{"formula": "RbTlNiCl6", "sg": "P312", "xc": "r2SCAN+U+rVV10 shifted to the HSE06 gap", "static refractive index n(0)": 1.79, "optical dielectric constant": 3.21, "index of refraction n for 589 nm light": 1.84, "birefringence in the long-wavelength limit": 0.048, "birefringence (λ = 589 nm)": 0.060, "νd": 21}
{"formula": "Pt2MnAl", "sg": "No. 123", "xc": "r2SCAN with spin–orbit coupling", "magnetocrystalline anisotropy energy per unit volume [MJ/m³]": -2.49, "MCA energy [meV per magnetic atom]": -0.90}
{"formula": "Pb2LaSbO6", "sg": "No. 148", "case": "121Sb nuclear gamma resonance (NGR) spectrum", "xc": "r²SCAN", "isomer shift (IS) at the Sb site relative to InSb [mm/s]": 7.93, "eQV_zz(Sb) [mm/s]": 1.65, "main component Vzz of the EFG tensor at Sb [×10²¹ V/m²]": -3.77, "quadrupole asymmetry parameter for antimony": 0.00}
{"formula": "Fe6NiRh", "sg": "No. 65", "xc": "r²SCAN", "net spin moment [μB/atom]": 2.4}
{"formula": "Sm6NiBr10", "sg": "No. 2", "xc": "r2SCAN+rVV10", "electron effective mass m* [mₑ]": 0.72}
{"formula": "AgPdO2", "sg": "No. 47", "xc": "r²SCAN", "bulk elastic modulus [GPa]": 136}
{"formula": "Na3LaNd2S6", "sg": "No. 12", "xc": "r2SCAN+rVV10", "remark": "4f levels left out", "ΔE_hull [meV per atom]": 1, "ρ [g/cc]": 3.90}
{"formula": "YbCo5P3", "sg": "No. 62", "xc": "r²SCAN", "net spin moment [μB/atom]": 0.3}